PBE predicts that MoSeTe (space group P-6m2) (remark: doubtful: it includes the strain energy of another functional's geometry) has a ΔE_f of -0.37 eV atom⁻¹.
SevenNet-0 (machine-learned potential) predicts that L10 iron platinum ((001)-plane biaxial strain: +0.5%) has a strain energy of 0.503 meV/atom and a half-trace of the in-plane stress tensor (compression negative) of 1.125 GPa.
PBEsol gives OsNi2Si (space group Fm-3m) a density ρ of 11.92 g/cm^3, an average nearest-neighbor distance of 2.477 Å, an a-axis lattice constant of 5.719 Å and an average Os-site bond length (8 nearest neighbors) of 2.477 Å.
r2SCAN predicts that ThIrZn (space group P-62m) has a ΔE_f of -0.80 eV atom⁻¹.